Simulation summary

Crystal, Symmetry, Functional, Volume [Å³ per atom]
Na4PaNp3N8, R-3m, r²SCAN, 15
Sc4RhGa12, Im-3m, r²SCAN, 17
Ba2PtIrN2, Pmmm, r²SCAN, 21
CaLaPd2P2, P63/mmc, r²SCAN, 20
PdGaAl, I4mm, r²SCAN, 15
SrHgAl2Br8, R-3, r2SCAN+rVV10, 33
Fe5IrAl6, Cmmm, r²SCAN, 13
UPuN2, R-3m, r²SCAN, 15
Hf3Ti2As3, P63/mcm, r²SCAN, 17
BaRuF6, P-1, r²SCAN, 14
Fe6GaAl5, Cmmm, r²SCAN, 13
NbVB, I4/mmm, r²SCAN, 12
C10H18CaCl2F2N2O4, P21, r2SCAN+rVV10, 11
Ca2Rh3Zn, R-3m, r²SCAN, 18
Sb3O4F, Cc, r²SCAN, 18
BaAgZnAs2, I-4m2, r²SCAN, 23